- (10-10)-oriented 4H-silicon carbide surface, 8.0-Å-thick slab passivated with hydrogen: PBEsol valence band maximum below the vacuum level 5.02 eV
- Zr3Ti5N4 (zirconium titanium nitride) (Amm2, No. 38), neutral nitrogen vacancy (V(N)) (next to 4 Ti and 2 Zr), 24-atom host supercell, chemical potentials taken from the elemental phases: PET-OMat-S (machine-learned potential) formation energy E_f 4.08 eV
- BaPbTi2O6 (I4mm): HSE06 calculated E_g 3.08 eV
- In2AlP3 (indium aluminum phosphide) (P3m1, No. 156), (11-20) face, d_slab = 8.2 Å: vdW-DF-cx (remark: doubtful: it includes the strain energy of another functional's geometry) E_surf 0.82 J m⁻²
- Y2Al3As2 (yttrium aluminum arsenide) (C2/m, No. 12): PBEsol density of states within about 0.2 eV of the Fermi energy 0.335 states/eV per atom
- Ba2ZrSnO6 (barium zirconium tin oxide) (P4/mmm, No. 123): rigid-ion Morse (force field) volume 14.4 Å^3/atom
- (11-20)-oriented InAlPSb surface (R3m, No. 160), d_slab = 10.8 Å: r²SCAN calculated E_g 1.10 eV
- θ-TaN (P-6m2), Zr substituting for Ta, 1 in 18: PET-OMAD-S (machine-learned potential) energy of substitution -0.62 eV
- Ag2FeNi3O8 (silver iron nickel oxide) (R-3m, No. 166): PBEsol total magnetic moment per atom 0.03 μB/atom
- (110)-oriented intermetallic CaHfIrZn surface (F-43m, No. 216), d_slab = 7.0 Å: PBEsol mean nearest-neighbour distance 2.729 Å, slab thickness d between the centres of the outermost atoms 6.786 Å, shortest nearest-neighbor distance 2.576 Å
- (11-20)-oriented NbBSi2 surface (R3m, No. 160), d_slab = 4.7 Å: PBEsol E_vac − E_F 4.42 eV
- Cd3HgZnSe5 (cadmium mercury zinc selenide) (Cm, No. 8), neutral selenium vacancy (V(Se)) (site 6 of 6), 40-atom host supercell, chemical potentials taken from the elemental phases: LDA (remark: doubtful: it includes the strain energy of another functional's geometry) formation energy E_f 2.21 eV